First-principles data

Compound; Method; Remark; Result
C adatom on bare NiAl(110); transition-state theory on RPBE; "the same calculation in r2SCAN+rVV10 missed its lab check on barriers; the prefactor is assumed, and may be tenfold off"; "rate constant k_hop(25 °C) per path, easiest direction 2.9e-16 s⁻¹; rate constant k_hop(100 °C) per path, easiest direction 1.8e-10 s⁻¹; rate constant k_hop(250 °C) per path, easiest direction 0.00078 s⁻¹; rate constant k_hop(400 °C) per path, easiest direction 4.0 s⁻¹"
single Ti atom adsorbed on Pt(111) at a biaxial strain of −1.5%; transition-state theory on r²SCAN+rVV10; "not checked against measurements; the program warned about an electronic state"; "rate constant k_hop(25 °C) per path, easiest direction 7.6e+08 s⁻¹; rate constant k_hop(100 °C) per path, easiest direction 4.3e+09 s⁻¹; rate constant k_hop(250 °C) per path, easiest direction 3e+10 s⁻¹; rate constant k_hop(400 °C) per path, easiest direction 9e+10 s⁻¹"
lone N adatom on the bare (010) face of NiSi (space group No. 62 in the Pnma setting, b shortest); transition-state theory on rev-vdW-DF2 with r²SCAN+rVV10's prefactor; "the same calculation in r2SCAN+rVV10 missed its lab check on barriers; probably depends on the cell's size; the thin slab distorts; the surface is metastable, as it has a lower form"; "rate constant k_hop(25 °C) per path, easiest direction 3.9e-14 s⁻¹; rate constant k_hop(100 °C) per path, easiest direction 8.1e-09 s⁻¹; rate constant k_hop(250 °C) per path, easiest direction 0.0096 s⁻¹; rate constant k_hop(400 °C) per path, easiest direction 22 s⁻¹"
single S atom adsorbed on clean TiN(111) with Ti as the outermost layer; transition-state theory on RPBE with rev-vdW-DF2's prefactor; "the same calculation in r2SCAN+rVV10 missed its lab check on barriers; the program warned about an electronic state; the slab's magnetism may be an artefact; only a scale, as the barrier is under 3 kT"; rate constant k_hop(400 °C) per path, easiest direction 1.3e+11 s⁻¹
lone Au atom adsorbed on Al(111) with both in-plane lattice constants expanded by 1.5%; transition-state theory on RPBE with r²SCAN+rVV10's prefactor; "not checked against measurements; only a scale, as the barrier is under 3 kT"; "rate constant k_hop(250 °C) per path, easiest direction 1.1e+11 s⁻¹; rate constant k_hop(400 °C) per path, easiest direction 1.9e+11 s⁻¹"
Ga_1 on monolayer WS2; transition-state theory on rev-vdW-DF2 with r²SCAN+rVV10's prefactor; "the same calculation in r2SCAN+rVV10 missed its lab check on barriers; only a scale, as the barrier is under 3 kT"; "rate constant k_hop(250 °C) per path, easiest direction 1.5e+11 s⁻¹; rate constant k_hop(400 °C) per path, easiest direction 2.5e+11 s⁻¹"
isolated Co adatom on Ir(110); transition-state theory on PBEsol; the same calculation in r2SCAN+rVV10 missed its lab check on barriers; "rate constant k_hop(25 °C) per path, easiest direction 9.8 s⁻¹; rate constant k_hop(100 °C) per path, easiest direction 1900 s⁻¹; rate constant k_hop(250 °C) per path, easiest direction 730000 s⁻¹; rate constant k_hop(400 °C) per path, easiest direction 2e+07 s⁻¹"
a single Cr adatom on monolayer 1T-HfS2; transition-state theory on HSE06//r²SCAN+rVV10 with r²SCAN+rVV10's prefactor; "the same calculation in r2SCAN+rVV10 missed its lab check on barriers; the program warned about an electronic state; may depend on the cell and k-mesh"; "rate constant k_hop(25 °C) per path, easiest direction 1.9e+06 s⁻¹; rate constant k_hop(100 °C) per path, easiest direction 3.6e+07 s⁻¹; rate constant k_hop(250 °C) per path, easiest direction 1.1e+09 s⁻¹; rate constant k_hop(400 °C) per path, easiest direction 6.9e+09 s⁻¹"
isolated P adatom on Mo(100); transition-state theory on PBEsol; the same calculation in r2SCAN+rVV10 missed its lab check on barriers; "rate constant k_hop(25 °C) per path, easiest direction 1.6e-16 s⁻¹; rate constant k_hop(100 °C) per path, easiest direction 9.1e-11 s⁻¹; rate constant k_hop(250 °C) per path, easiest direction 0.00034 s⁻¹; rate constant k_hop(400 °C) per path, easiest direction 1.5 s⁻¹"
isolated Sb adatom on Cu(110); transition-state theory on r²SCAN+rVV10; this method missed its lab check on barriers; "rate constant k_hop(25 °C) per path, easiest direction 3.4e+06 s⁻¹; rate constant k_hop(100 °C) per path, easiest direction 4.8e+07 s⁻¹; rate constant k_hop(250 °C) per path, easiest direction 9.8e+08 s⁻¹; rate constant k_hop(400 °C) per path, easiest direction 5.2e+09 s⁻¹"
lone Ir atom adsorbed on Ag(111) with both in-plane lattice constants expanded by 3%; transition-state theory on PBEsol with r²SCAN+rVV10's prefactor; "not checked against measurements; functionals disagree on its spin; only a scale, as the barrier is under 3 kT"; "rate constant k_hop(25 °C) per path, easiest direction 1.1e+11 s⁻¹; rate constant k_hop(100 °C) per path, easiest direction 1.8e+11 s⁻¹; rate constant k_hop(250 °C) per path, easiest direction 3.5e+11 s⁻¹; rate constant k_hop(400 °C) per path, easiest direction 5e+11 s⁻¹"
a single W adatom on monolayer 1T-HfSe2; transition-state theory on r²SCAN+rVV10; "this method missed its lab check on barriers; the prefactor is assumed, and may be tenfold off"; "rate constant k_hop(25 °C) per path, easiest direction 1.4e-05 s⁻¹; rate constant k_hop(100 °C) per path, easiest direction 0.062 s⁻¹; rate constant k_hop(250 °C) per path, easiest direction 960 s⁻¹; rate constant k_hop(400 °C) per path, easiest direction 210000 s⁻¹"
Mn adatom on bare MgO(100); transition-state theory on r²SCAN+rVV10; this method missed its lab check on barriers; "rate constant k_hop(25 °C) per path, easiest direction 2900 s⁻¹; rate constant k_hop(100 °C) per path, easiest direction 180000 s⁻¹; rate constant k_hop(250 °C) per path, easiest direction 2e+07 s⁻¹; rate constant k_hop(400 °C) per path, easiest direction 2.7e+08 s⁻¹"
lone Si adatom on an octahedrally coordinated (1T) SnS2 monolayer; transition-state theory on r²SCAN+rVV10; "this method missed its lab check on barriers; may depend on the cell and k-mesh"; "rate constant k_hop(25 °C) per path, easiest direction 1.8e+07 s⁻¹; rate constant k_hop(100 °C) per path, easiest direction 2.3e+08 s⁻¹; rate constant k_hop(250 °C) per path, easiest direction 4.2e+09 s⁻¹; rate constant k_hop(400 °C) per path, easiest direction 2.1e+10 s⁻¹"
isolated Ge adatom on Ru(10-10); transition-state theory on PBEsol; the same calculation in r2SCAN+rVV10 missed its lab check on barriers; "rate constant k_hop(25 °C) per path, easiest direction 83000 s⁻¹; rate constant k_hop(100 °C) per path, easiest direction 3.9e+06 s⁻¹; rate constant k_hop(250 °C) per path, easiest direction 3.1e+08 s⁻¹; rate constant k_hop(400 °C) per path, easiest direction 3.5e+09 s⁻¹"
Si adatom on bare GaAs(110); transition-state theory on r²SCAN+rVV10; "this method missed its lab check on barriers; the adatom is metastable, as it's lower once it enters or rearranges the surface"; "rate constant k_hop(25 °C) per path, easiest direction 3300 s⁻¹; rate constant k_hop(100 °C) per path, easiest direction 220000 s⁻¹; rate constant k_hop(250 °C) per path, easiest direction 2.7e+07 s⁻¹; rate constant k_hop(400 °C) per path, easiest direction 3.9e+08 s⁻¹"
a single Pt adatom on Ni(100); transition-state theory on RPBE; the same calculation in r2SCAN+rVV10 missed its lab check on barriers; "rate constant k_hop(25 °C) per path, easiest direction 0.00078 s⁻¹; rate constant k_hop(100 °C) per path, easiest direction 1.0 s⁻¹; rate constant k_hop(250 °C) per path, easiest direction 3500 s⁻¹; rate constant k_hop(400 °C) per path, easiest direction 320000 s⁻¹"
isolated Ti adatom on Re(0001); transition-state theory on PBEsol with r²SCAN+rVV10's prefactor; the same calculation in r2SCAN+rVV10 missed its lab check on barriers; "rate constant k_hop(25 °C) per path, easiest direction 8.2e+08 s⁻¹; rate constant k_hop(100 °C) per path, easiest direction 4e+09 s⁻¹; rate constant k_hop(250 °C) per path, easiest direction 2.5e+10 s⁻¹; rate constant k_hop(400 °C) per path, easiest direction 6.7e+10 s⁻¹"
a single In adatom on W(110); transition-state theory on RPBE with r²SCAN+rVV10's prefactor; the same calculation in r2SCAN+rVV10 missed its lab check on barriers; "rate constant k_hop(25 °C) per path, easiest direction 1.6e+09 s⁻¹; rate constant k_hop(100 °C) per path, easiest direction 7e+09 s⁻¹; rate constant k_hop(250 °C) per path, easiest direction 3.6e+10 s⁻¹; rate constant k_hop(400 °C) per path, easiest direction 9.1e+10 s⁻¹"
a single Cr adatom on Ti(0001); transition-state theory on r²SCAN+rVV10 with PBEsol's prefactor; "this method missed its lab check on barriers; only a scale, as the barrier is under 3 kT"; "rate constant k_hop(25 °C) per path, easiest direction 1.4e+12 s⁻¹; rate constant k_hop(100 °C) per path, easiest direction 1.5e+12 s⁻¹; rate constant k_hop(250 °C) per path, easiest direction 1.7e+12 s⁻¹; rate constant k_hop(400 °C) per path, easiest direction 1.7e+12 s⁻¹"
isolated Cl adatom on Pd(100); transition-state theory on PBEsol; the same calculation in r2SCAN+rVV10 missed its lab check on barriers; "rate constant k_hop(25 °C) per path, easiest direction 1.4e+08 s⁻¹; rate constant k_hop(100 °C) per path, easiest direction 9.9e+08 s⁻¹; rate constant k_hop(250 °C) per path, easiest direction 8.9e+09 s⁻¹; rate constant k_hop(400 °C) per path, easiest direction 3e+10 s⁻¹"
individual Sb adatom on monolayer graphene; transition-state theory on r²SCAN+rVV10; "this method missed its lab check on barriers; a barrier under about 0.01 eV isn't resolved; the prefactor is assumed, and may be tenfold off; only a scale, as the barrier is under 3 kT"; "rate constant k_hop(25 °C) per path, easiest direction 6.2e+12 s⁻¹; rate constant k_hop(100 °C) per path, easiest direction 7.8e+12 s⁻¹; rate constant k_hop(250 °C) per path, easiest direction 1.1e+13 s⁻¹; rate constant k_hop(400 °C) per path, easiest direction 1.4e+13 s⁻¹"
isolated O adatom on Au(100); transition-state theory on r²SCAN+rVV10; "this method missed its lab check on barriers; only a scale, as the barrier is under 3 kT"; "rate constant k_hop(25 °C) per path, easiest direction 3.1e+11 s⁻¹; rate constant k_hop(100 °C) per path, easiest direction 5.3e+11 s⁻¹; rate constant k_hop(250 °C) per path, easiest direction 9.6e+11 s⁻¹; rate constant k_hop(400 °C) per path, easiest direction 1.3e+12 s⁻¹"
isolated In adatom on the clean p(2×2) buckled-dimer Ge(100) surface; transition-state theory on rev-vdW-DF2 with r²SCAN+rVV10's prefactor; "the same calculation in r2SCAN+rVV10 missed its lab check on barriers; the search for paths was incomplete; the prefactor is assumed, and may be tenfold off"; "rate constant k_hop(25 °C) per path, easiest direction 1.2e+08 s⁻¹; rate constant k_hop(100 °C) per path, easiest direction 8.7e+08 s⁻¹; rate constant k_hop(250 °C) per path, easiest direction 8.4e+09 s⁻¹; rate constant k_hop(400 °C) per path, easiest direction 3e+10 s⁻¹"
isolated Fe adatom on Zn(0001); transition-state theory on PBEsol with r²SCAN+rVV10's prefactor; the same calculation in r2SCAN+rVV10 missed its lab check on barriers; "rate constant k_hop(25 °C) per path, easiest direction 6.6e+09 s⁻¹; rate constant k_hop(100 °C) per path, easiest direction 2.2e+10 s⁻¹; rate constant k_hop(250 °C) per path, easiest direction 8.9e+10 s⁻¹"
Nb adatom on bare TaC(100); transition-state theory on RPBE with r²SCAN+rVV10's prefactor; the same calculation in r2SCAN+rVV10 missed its lab check on barriers; "rate constant k_hop(25 °C) per path, easiest direction 4e+08 s⁻¹; rate constant k_hop(100 °C) per path, easiest direction 2.1e+09 s⁻¹; rate constant k_hop(250 °C) per path, easiest direction 1.4e+10 s⁻¹; rate constant k_hop(400 °C) per path, easiest direction 4.2e+10 s⁻¹"
a single H adatom on Hf(0001); transition-state theory on RPBE with PBEsol's prefactor; "the same calculation in r2SCAN+rVV10 missed its lab check on barriers; the slab's magnetism may be an artefact"; "rate constant k_hop(25 °C) per path, easiest direction 5.8e+08 s⁻¹; rate constant k_hop(100 °C) per path, easiest direction 4.6e+09 s⁻¹; rate constant k_hop(250 °C) per path, easiest direction 4.9e+10 s⁻¹; rate constant k_hop(400 °C) per path, easiest direction 1.9e+11 s⁻¹"
S adatom on bare InAs(110); transition-state theory on HSE06//r²SCAN+rVV10 with r²SCAN+rVV10's prefactor; the same calculation in r2SCAN+rVV10 missed its lab check on barriers; "rate constant k_hop(25 °C) per path, easiest direction 0.32 s⁻¹; rate constant k_hop(100 °C) per path, easiest direction 160 s⁻¹; rate constant k_hop(250 °C) per path, easiest direction 190000 s⁻¹; rate constant k_hop(400 °C) per path, easiest direction 9.4e+06 s⁻¹"